DFT results

When Ca$_2$Sc$_2$O$_5$ (space group P2$_1$/m, #11) is calculated with r2SCAN, the crystallographic density D$_x$ is 3.75 g/cm³, the formation energy ΔE$_{cp}$ relative to the most competing phases is 64 meV atom⁻¹ and the E$_{coh}$ is 6.46 eV atom⁻¹.
When the (101) facet of Ba$_6$Bi$_2$O$_{11}$ (space group P1, #1) is calculated with r2SCAN, the γ$_{surf}$ is 0.78 J/m2.
When TiPt3Sb5 (space group C2/m) is calculated with r2SCAN+rVV10, the magnetization M is 0.00 μB/atom.
When rutile-type SiO$_2$ is calculated with r2SCAN+rVV10, the crystallographic density D$_x$ is 4.29 g/cm³ and the E$_{coh}$ is 6.47 eV atom⁻¹. Measurements on SiO2 (P42/mnm) find a density of 4.3 g/cm³ (stishovite, approximate) and a cohesive energy of 1809.7 kJ/mol (stishovite, 298 K, enthalpy of atomisation from thermochemical data).
We ran r2SCAN+rVV10 on MnRu2Se5 (space group Cmc21) and found that its volume per atom is 18.5 Å³/atom.
We ran r2SCAN on CaIn$_2$TiO$_6$ (space group P4$_2$/mnm, #136) and found that its volume per atom is 12.9 Å³/atom.
We ran r2SCAN+rVV10 on GeTeSe$_4$ (space group Cm, #8) and found that its crystallographic density D$_x$ is 4.86 g/cm³, its formation energy ΔE$_{cp}$ relative to the most competing phases is 50 meV atom⁻¹ and its E$_{coh}$ is 3.00 eV atom⁻¹.
When Gd$_2$VO$_5$ (space group Pnma, #62) is calculated with r2SCAN+U, the calculated bandgap energy is 1.38 eV.
We ran r2SCAN on Cu$_2$Be$_2$O$_5$ (space group C2, #5) and found that its volume per atom is 8.6 Å³/atom.
When BaCaSi (space group P4/nmm) is calculated with r2SCAN, the crystallographic density D$_x$ is 3.37 g/cm³ and the E$_{coh}$ is 3.47 eV atom⁻¹.
We ran r2SCAN on InZr$_2$SiN$_5$ (space group P6$_3$/mmc, #194) and found that its magnetization M is 0.00 μB/atom.
When FePdAu$_2$ (space group P4/mmm, #123) is calculated with r2SCAN, the B$_0$ is 160 GPa.
When Li2BaFeAlAs3 (space group Pmmn) is calculated with r2SCAN, the enthalpy of formation is -0.84 eV atom⁻¹.
We ran r2SCAN on AgCuPdO2 (space group P-1) and found that its volume per atom is 12.8 Å³/atom.
We ran SCAN on BaB$_2$C$_4$ (space group C2, #5) and found that its volume per atom is 13.3 Å³/atom.
When the (001) facet of CaRu$_2$Ge$_2$ (space group I4/mmm, #139) is calculated with r2SCAN, the γ$_{surf}$ is 1.10 J/m2.
We ran r2SCAN+rVV10 on MgCN$_2$ (space group Cmcm, #63) and found that its volume per atom is 13.3 Å³/atom.
When Cs$_7$Sc$_4$VS$_{12}$ (space group P3m1, #156) is calculated with HSE06, the magnetization M is 0.00 μB/atom.
When In$_6$IrO$_{12}$ (space group R-3, #148) is calculated with r2SCAN, the crystallographic density D$_x$ is 7.66 g/cm³, the formation energy ΔE$_{cp}$ relative to the most competing phases is 22 meV atom⁻¹ and the E$_{coh}$ is 4.52 eV atom⁻¹.
When AgGa$_4$P$_3$Se$_2$ (space group P2, #3) is calculated with r2SCAN+rVV10, the magnetization M is 0.00 μB/atom.
We ran optB86b-vdW on W$_4$Sb$_2$Se$_{11}$ (space group P3, #143) and found that its crystallographic density D$_x$ is 7.14 g/cm³ and its formation energy ΔE$_{cp}$ relative to the most competing phases is 63 meV atom⁻¹.
When ScTa$_3$ (space group P4/mmm, #123) is calculated with r2SCAN, the crystallographic density D$_x$ is 12.32 g/cm³, the formation energy ΔE$_{cp}$ relative to the most competing phases is 45 meV atom⁻¹, the E$_{coh}$ is 6.94 eV atom⁻¹ and the electronic DOS g(E$_F$) is 1.21 per eV per atom.
When the (10-10) facet of InNb$_6$Te$_3$Se$_5$ (space group P-6, #174) is calculated with r2SCAN, the γ$_{surf}$ is 0.62 J/m2.
When Cu$_3$AsP (space group P-3m1, #164) is calculated with r2SCAN+rVV10, the enthalpy of formation is -0.04 eV atom⁻¹.
We ran r2SCAN on Zn$_5$O$_4$ (space group P-4m2, #115) and found that its volume per atom is 12.1 Å³/atom.
We ran r2SCAN+U on rocksalt CoO (space group Fm-3m, #225) and found that its shear modulus is 80 GPa and its E is 210 GPa. When it is measured, the shear modulus is 72 GPa (rock salt, single crystal, 300 K, Hill average from single-crystal constants, resonance) and the Young's modulus is 170 GPa (before the drop near the Néel temperature).
When Mn$_2$MoF$_7$ (space group C2, #5) is calculated with r2SCAN+U, the shear modulus is 20 GPa and the E is 55 GPa.
We ran r2SCAN on WOs (space group Pm-3m) and found that its enthalpy of formation is 0.45 eV atom⁻¹.
We ran r2SCAN+rVV10 on NiGaS$_2$ (space group I2$_1$2$_1$2$_1$, #24) and found that its shear modulus is 36 GPa and its E is 95 GPa.
We ran r2SCAN on CoP2 (space group Pbca) and found that its volume per atom is 12.8 Å³/atom.
We ran r2SCAN on Co4As11Te (space group Cm) and found that its magnetization M is 0.06 μB/atom.
When Sr$_2$Ta$_4$H$_{13}$ (space group F-43m, #216) is calculated with r2SCAN, the B$_0$ is 114 GPa.